When one Ti adatom on strained Ag(111) (εxx = εyy = +1.5%) is calculated with r2SCAN+rVV10, the nearest-neighbour distance to Ag at the saddle point for the most facile hop is 2.66 Å, the transition-state height above the clean surface's topmost atom, for the lowest-barrier hop is 2.04 Å, the Bader charge at the saddle point of the lowest-barrier hop is 0.83 e and the absolute Hirshfeld spin moment of the adatom at the saddle point of the easiest hop is 2.39 μ_B.